Calculated properties

r²SCAN+rVV10 gives rutile TiO₂ ((101) epitaxial film at a biaxial misfit strain of -0.5%, P21/c phase) (remark: not checked against measurements) a strain energy with respect to the stress-free structure of 1.9 meV per formula unit and a mean in-plane stress (positive for tension) of -2.1 GPa.

DFT-PBEsol predicts that rutile TiO2 with 2 Al for Ti and 1 O vacancy in 16 formula units (lowest arrangement found, (110) film at 0% biaxial strain, space group Cm) (remark: not checked against measurements; for one orientation of the dopants) has a strain energy with respect to the stress-free structure of 0.0 meV per formula unit and a mean in-plane stress (positive for tension) of 0.0 GPa.

DFT-PBEsol predicts that Hf-doped rutile TiO₂ (1 Hf replacing Ti in 8 formula units) ((110) film coherently strained to RuO₂, space group P1) (remark: not checked against measurements; for one orientation of the dopants) has a strain energy with respect to the stress-free structure of 71.9 meV per formula unit, a mean in-plane stress (positive for tension) of 0.8 GPa, a basal-parameter misfit strain imposed on the film plane (+ tensile, − compressive) of -3.56 % and an in-plane strain imposed via lattice parameter c (positive = tensile) of 3.94 %.

r²SCAN+rVV10 gives BaSnO₃ (perovskite) ((001) film at 0% biaxial strain, space group Pm-3m) (remark: not checked against measurements) a strain energy with respect to the stress-free structure of 0.0 meV per formula unit and a mean in-plane stress (positive for tension) of 0.0 GPa.

r²SCAN+rVV10 gives SrTiO₃ (perovskite) ((110) layer lattice-matched to SrIrO₃ by in-plane strain, space group No. 9, Cc) (remark: not checked against measurements; its symmetry isn't settled) a strain energy with respect to the stress-free structure of 10.0 meV per formula unit, a mean in-plane stress (positive for tension) of 2.9 GPa and an applied biaxial strain (positive for tension) of 0.94 %.

DFT-PBEsol gives Zr-doped rutile TiO₂ (1 Zr replacing Ti in 8 formula units) ((101) film coherently strained to MoO₂, space group P1) (remark: not checked against measurements; for one orientation of the dopants) a strain energy with respect to the stress-free structure of 49.1 meV per formula unit, a mean in-plane stress (positive for tension) of 7.1 GPa, a basal-parameter misfit strain imposed on the film plane (+ tensile, − compressive) of 4.56 % and an in-plane strain imposed via lattice parameter c (positive = tensile) of -6.96 %.

r²SCAN+rVV10 gives CaTiO₃ (perovskite) (biaxially strained (111) film, ε = 0%, Pnma structure) (remark: not checked against measurements; its symmetry isn't settled) a strain energy with respect to the stress-free structure of 2.3 meV per formula unit and a mean in-plane stress (positive for tension) of 0.9 GPa.

DFT (LDA) predicts that KNbO₃ (perovskite) ((001) epitaxial film at a biaxial misfit strain of -3%, P4mm phase) (remark: not checked against measurements) has a strain energy with respect to the stress-free structure of 109.1 meV per formula unit and a mean in-plane stress (positive for tension) of -10.4 GPa.